Co1 Si2 (No. 225), vacancy-assisted Be migration, substituting for Si, as a complex with a vacant Si site by optB86b-vdW on r2SCAN geometries (remark: not checked against measurements; an upper bound; activation energies built on it missed their lab check) → migration barrier (in all three dimensions) 1.48 eV, top of the highest hop in which the guest moves (above the lowest guest-vacancy pair) 0.96 eV
polar orthorhombic HfO2 (No. 29), O-O pair (O_i–O_i), charge -1, spin 1/2, about C1 symmetry, nucleus: O with 3 Hf at 2.03 to 2.29 Å, 4.03 Å from the atom with the most spin by DD-PBE0 on HSE06 geometries (remark: this charge is never the stable one; the electron may be partly the host's own) → isotropic ¹⁷O hyperfine coupling a -4.07 MHz, axial ¹⁷O hyperfine coupling b (A∥ = a + 2b) -4.77 MHz, quadrupole coupling eQVzz/h of ¹⁷O 1.95 MHz, net spin on the atom (in its Voronoi cell) 0.026 electrons
orthorhombic GeSe, substitutional vanadium on the Ge site by HSE06 (remark: this method missed its lab check) → only stable charge 0.00 e
rhombohedral perovskite LaAlO3, As interstitial defect (As_i), Δμ_i = 0 for all elements, relative to the elemental phases by HSE06 (remark: a lower state may be missing; the guest may have taken a host atom's site; not converged with the cell's size; not checked against measurements) → formation energy with Fermi level at valence band top (charge -3) 22.19 eV
SiC (P63mc), Ni on Si's site at the threading edge (a-type) dislocation, 4H polytype, Burgers vector 1/3⟨11-20⟩, line along [0001], glide plane (1-100), lowest core structure found, one defect per 10.1 Å of line by r²SCAN (remark: this method missed its lab check in Si; may not be converged with the cell's size; a better reconstructed core would probably bind less) → binding energy to the dislocation (positive if they attract, charge -1) 2.53 eV, binding energy to the dislocation (positive if they attract, charge 0) 2.74 eV
Si-rich a-SiN:H (13% H) containing one added Rh atom, mean over the most stable site of each cell by PBEsol on r2SCAN geometries (remark: not checked against measurements; the glass is a bond-switching model; a charge between them is left out, as it didn't stay on the guest; inside a band) → transition level above valence band (+3/+1) -0.43 eV
Te1 Zn1(110) slab (No. 216), outermost Te atom of a relaxed 1×1 slab, Zn–Te-terminated on both sides, thickness 19.5 Å, interlayer spacing 2.16 Å at the cleavage plane by r²SCAN → outward displacement from the bulk site 0.20 Å, lateral displacement from the bulk site 0.12 Å, Bader charge -0.55 e, shortest Te-Zn distance 2.585 Å
gas-phase dissociative ionization e⁻ + Ge(MeCp)2 → Ge(MeCp)⁺ + MeCp + 2 e⁻ by ωB97M-V//ωB97X-D3(BJ) (remark: not checked against measurements) → thermochemical threshold energy at 0 K 7.52 eV
bare Rh(111), Cl atom (bonded to Si, and to Rh of the surface; one of 3 alike) of intact adsorbed SiHCl3, coverage 1.01 per nm² by r2SCAN ΔSCF on r2SCAN+rVV10 geometries (remark: not checked against measurements; at best metastable, as a reacted form is lower) → core-level Cl 2p3/2 binding-energy shift (relative to Cl bonded to Si in gaseous SiHCl3, after adding the adsorbate-free surface's work function) -0.97 eV, initial-state part of the Cl 2p3/2 shift (relative to Cl bonded to Si in gaseous SiHCl3, after adding the adsorbate-free surface's work function) 1.47 eV, final-state (screening) part of the Cl 2p3/2 shift (relative to Cl bonded to Si in gaseous SiHCl3, after adding the adsorbate-free surface's work function) -2.44 eV
crystalline MgCl2 (R-3m), etch reaction MgCl2(s) + 2 H2O(g) → Mg(OH)2(g) + 2 HCl(g) by rev-vdW-DF2//r2SCAN+rVV10 (remark: only r2SCAN+rVV10 has a lab check's verdict) → overall reaction energy per atom removed 4.05 eV
fluorinated anatase TiO2(101) slab with F densities of 5.2 nm⁻² (terminal) and 5.2 nm⁻² (bridging), O atom (bonded to H and C; donating an H bond to F) of intact adsorbed HCOOH, surface coverage 0.86 nm⁻² by HSE06 ΔSCF on r2SCAN+rVV10 geometries (remark: not checked against measurements) → core-level O 1s binding-energy shift (relative to O bonded to H and C in gaseous HCOOH) 0.27 eV
amorphous indium gallium oxide with an atomic In:Ga ratio of 3:1, O atom (of a hydroxyl; neighbours In at 2.16 Å (which has 6 O), In at 2.24 Å (4 O); H at 0.973 Å; 0.97 Å from the defect) at interstitial H (charge -1; as a hydroxyl; nearest metals In at 2.5 Å, Ga at 2.7 Å, In at 2.8 Å, In at 2.8 Å and In at 3.1 Å) by LAK ΔSCF on r2SCAN geometries (remark: a learned potential made the glass; metals trap two of the electrons, and in HSE06 such forms are almost never as stable as charge +1; without the cell's charged background, about 0.2 eV higher per unit of positive charge) → core-level O 1s binding-energy shift (relative to its element's mean in the defect-free film) 0.84 eV
reaction Ru(C2H5)(C5H5)(CO)2 + TiCl4 → RuCl(C5H5)(CO)2 + Ti(C2H5)Cl3 in the gas phase by r2SCAN-D4//ωB97X-D3(BJ) (remark: not checked against measurements) → activation enthalpy at 298 K (from separated reactants, singlet path) 140.0 kJ/mol
In2O3 (Ia-3) with Y on 1.56% of the In sites (4.8×10²⁰ cm⁻³), periodic array of neutral dopants, site beside 6 O, at the undoped r2SCAN lattice, site symmetry 2, no spin-orbit coupling by r²SCAN (remark: not checked against measurements) → calculated band gap of the undoped host 1.647 eV
the gas-phase ligand exchange MoOCl4 + Ga(CH3)3 → MoO(CH3)Cl3 + Ga(CH3)2Cl by ωB97M-V//ωB97X-D3(BJ) (remark: not checked against measurements) → activation enthalpy at 298 K (from separated reactants, singlet path) -8.4 kJ/mol
bare Cu(110), surface Cu atom (bonded to H and 7 Cu, and to Si of the adsorbate; 0.1 Å above the adsorbate-free surface's top heavy atom; one of 2 alike) beside the adsorbed product of the step SiH2Cl2 → SiH2Cl* + Cl*, coverage 0.93 per nm² by r2SCAN+rVV10 (remark: the product may have lower forms) → bond length Cu-H 1.68 Å, shortest bond length Cu-Cu 2.47 Å, longest bond length Cu-Cu 2.55 Å, bond length Cu-Si (to the adsorbate) 2.34 Å
acetic acid adsorbed on bare Ge(111), with adatoms and rest atoms (2×2), coverage 0.60 per nm², reacted: 1 of its O on 1 Ge, 1 of its C on 1 Ge, inserted into a surface bond, and in the surface 1 Ge-Ge bond opened by RPBE-D3//r2SCAN+rVV10 (remark: the same calculation in r2SCAN+rVV10 missed its lab check; other products may be lower) → reactive adsorption energy from the gas (negative if exothermic) -0.04 eV
bare TiSi2 (001) substrate (C54 phase), surface Ti atom (bonded to 8 Si, and to N of the adsorbate; 0.2 Å above the adsorbate-free surface's top heavy atom) beside intact adsorbed Zr(NMe2)4, surface coverage 0.64 nm⁻² by PBEsol ΔSCF on r2SCAN+rVV10 geometries (remark: its lab check passed, but had no case like this; the thin slab distorts; the surface is metastable, as it has a lower form; a bond of the surface opens) → core-level Ti 2p3/2 binding-energy shift (relative to the substrate's own line) 0.64 eV
amorphous gallium zinc oxide with an atomic Ga:Zn ratio of 1:1, O atom (bonded to 2 Ga and 1 Zn; 3.21 Å from the defect) at an O vacancy (charge +2; the missing O was bonded to 2 Ga and 1 Zn; nearest metals Ga at 2.7 Å, Ga at 3.2 Å, Ga at 3.3 Å, Zn at 3.4 Å and Ga at 3.5 Å) by LAK on r2SCAN geometries (remark: such values missed their lab check; a learned potential made the glass; includes a lasting rearrangement of the glass; the sign means little, as η is near 1) → quadrupole coupling C_Q of ¹⁷O -4.64 MHz
Si(100)-(2×1), with one OH and one H on each dimer, and every OH on the same side of the row, band of the O-H stretch of OH bonded to Si (one mode per cell) at the reacting site after the step O-H* + O-MoO2Cl* → (O)2MoO2* + HCl (earlier: MoO2Cl2 binds at O-H and loses Cl as HCl), 1.2 nm² cell by PBEsol (remark: the product may have lower forms) → mean length of the stretching bonds 0.973 Å
unsupported 8-cation-layer (011) slab cleaved from ferroelectric o-ZrO2 (Pca21), polar axis [001], F-substituted surfaces, 3 O per 38 Å² on each face exchanged for 2 F apiece by r2SCAN on r2SCAN+rVV10 geometries (remark: not checked against measurements; includes the effect of the field from its faces' net charge) → excess energy per surface area (mean of both faces, relative to the crystal and free HF and H2O at 0 K) -0.970 J/m², energy relative to the bulk monoclinic (P21/c) phase and free HF and H2O at 0 K -236.5 meV per cation
the gas-phase dissociative ionization e⁻ + Y(NEtMe)2(OH) → Y(NEtMe)2 + OH⁺ + 2 e⁻ by r2SCAN-D4//ωB97X-D3(BJ) (remark: not checked against measurements) → thermochemical threshold energy at 0 K 18.24 eV
amorphous In-Ga-Zn oxide (In:Ga:Zn = 1:1:2), Zn atom (neighbours O at 1.89, 1.95 and 1.95 Å; H at 1.61 Å; nearest metal In at 2.88 Å; 1.61 Å from the defect) at an O vacancy holding one H (charge -1; as H on metal; the missing O was bonded to 1 In, 1 Ga and 2 Zn; nearest metals In at 1.6 Å, Ga at 1.6 Å, Zn at 2.5 Å, Ga at 2.9 Å and Zn at 2.9 Å) by HSE06 on r2SCAN geometries (remark: such values missed their lab check; a learned potential made the glass; metals trap two of the electrons, and in HSE06 such forms are almost never as stable as charge +1) → quadrupole coupling C_Q of ⁶⁷Zn 16.1 MHz, field-gradient asymmetry η 0.60
amorphous indium gallium oxide with an atomic In:Ga ratio of 2:1, O atom (bonded to 2 In and 2 Ga; 2.60 Å from the defect) at an O vacancy holding one H (charge -1; as H on metal; the missing O was bonded to 3 In and 1 Ga; nearest metals In at 1.9 Å, Ga at 2.1 Å, In at 2.1 Å, In at 2.6 Å and In at 3.3 Å) by HSE06 on r2SCAN geometries (remark: such values missed their lab check; a learned potential made the glass; the structure isn't a minimum in HSE06; it may ionize in a larger cell; metals trap two of the electrons, and in HSE06 such forms are almost never as stable as charge +1) → quadrupole coupling C_Q of ¹⁷O -3.55 MHz